Within HSE06 on r2SCAN geometries, an O atom (bonded to 3 In; 2.87 Å from the defect) at an O vacancy holding two H (charge +2; as one H on metal and a hydroxyl; the missing O was bonded to 3 In; nearest metals In at 1.9 Å, In at 2.2 Å, In at 2.7 Å, In at 3.1 Å and In at 3.3 Å) in amorphous In-Zn-O with In:Zn = 5:1 (remark: such values missed their lab check; a learned potential made the glass) is found to have an electric quadrupole coupling constant C_Q of the O-17 nucleus of 6.18 MHz. Ni_Cd in hexagonal cadmium(II) selenide was studied in r2SCAN+rVV10 with HSE06 band edges (remark: spin-orbit coupling matters here, and is left out; less sure for a partly filled d or f shell; this method missed its lab check), where its donor level (+/0) above Ev equals 0.25 eV and its donor ionization energy (+/0) equals 1.33 eV. Measurements on CdSe (P63mc) find a defect level above the valence band of 0.3 eV (for Ni, single donor (0/+)) and a defect level above the valence band of 0.32 eV (for Ni, donor (0/+), substitutional on cation site). An I atom (bonded to Hf of the surface; accepting an H bond from O) of reacted SiI4 (split into I3Si (on O) and I (on Hf)) on amorphous HfO2 with a surface OH density of 6.7 nm⁻² (coverage 0.84 × 10¹⁴ cm⁻²) was studied in r2SCAN ΔSCF on r2SCAN+rVV10 geometries (remark: its lab check passed, but had no case like this; one small patch, and a learned potential made the glass; other products may be lower), where its I 3d5/2 binding energy (referenced to the vacuum level of the adsorbate-free surface, calibrated to one measured line) equals 622.86 eV. the reaction Al(hfac)I2* → AlI2* + hfac* on Al/Cu-terminated η2-CuAl(001) (axes b < c < a) (hfac: hexafluoroacetylacetonate) was studied in RPBE//rev-vdW-DF2 (remark: DFT didn't follow the whole path), where its intrinsic activation energy of the surface step, from the adsorbed reactant equals 0.37 eV and its apparent activation barrier, referenced to the gas-phase reactant equals -0.42 eV.